optB86b-vdW predicts that the point defect S_Se in KMo3Se3 (P6_3/m) (sublattice concentration 1/12) (remark: doubtful: it includes the strain energy of another functional's geometry) has a substitution energy of -0.45 eV.

PBE+U gives a sheet of vanadium oxymonochloride (Pmmn) (layer count 1) a maximum local spin moment of 1.860 μB.

PBE+D3(BJ) predicts that a sheet of TiSnS2Se2 (Pm) (2 ML) has an average distance from each atom to its closest neighbor of 2.504 angstrom, a distance between the outermost atomic planes of 9.049 angstrom and an average interlayer spacing of 5.899 angstrom.

PBE+SOC predicts that a (0001) film of elemental bismuth (≈8-Å-thick layer) (remark: doubtful) has a WF of 3.57 eV.

PBE predicts that a (110) film of GaP (about 10 Å thick, with Sb for the outermost P) (remark: doubtful) has an electronic density of states near the Fermi level (within about 0.2 eV) of 0.046 states/eV per atom.

LDA gives AlCo3 (Pm-3m) a D_calc of 8.149 g/cm³, an average distance from each atom to its closest neighbor of 2.449 angstrom, a lattice parameter along the a axis of 3.463 angstrom, an avg. distance from Al to its 12 NNs of 2.449 angstrom and an avg. distance from Co to its 12 NNs of 2.449 angstrom.

SevenNet-0 (machine-learned potential) gives ordered AlP0.25As0.5Sb0.25(11-20) (R3m) (10.2 Å slab) a surface energy σ of 0.53 J m-2.

PBEsol+D3(BJ) gives a sheet of 4H-stannic sulfide (3 ML) (remark: doubtful) a CBM depth below vacuum of 5.36 eV. In the lab, SnS2 (P-3m1) shows an electron affinity of 4.16 eV (single crystal, 300 K, slight surface contamination, possible band bending, XPS and IPES).

PBEsol gives LaRhGe3 (I4mm) an enthalpy of formation of -0.82 eV atom⁻¹.

PBEsol gives cubic tricopper nitride a calculated occupied-unoccupied gap of 0.049 eV.

PBEsol gives NaCl-type tin antimonide(001) (12.2 Å slab) a WF of 4.57 eV.

HSE06@PBE predicts that a sheet of BiSbI6 (R3) (1 layer) has a CBM depth below vacuum of 3.66 eV.